Calculated properties

Task: estimate the r²SCAN result for an In atom (bonded to 5 O at 2.08 to 2.42 Å) in non-crystalline In-Zn oxide of metal composition In:Zn = 5:1 (defect-free, quenched sample 3) (remark: such values missed their lab check, which had only other elements; a learned potential made the glass).
Answer: ¹¹⁵In quadrupolar coupling constant C_Q -132 MHz and quadrupolar asymmetry parameter η<sub>Q</sub> 0.75

Task: estimate the LAK on r2SCAN geometries result for an In atom (bonded to 5 O; to 6 O without the defect; 2.14 Å from the defect) at an O vacancy (charge +2; the missing O was bonded to 4 In; nearest metals In at 2.1 Å, In at 2.1 Å, In at 2.6 Å, In at 3.0 Å and In at 3.5 Å) in In<sub>2</sub>O<sub>3</sub> in the amorphous phase (remark: such values missed their lab check, which had only other elements; a learned potential made the glass).
Answer: ¹¹⁵In quadrupolar coupling constant C_Q 201 MHz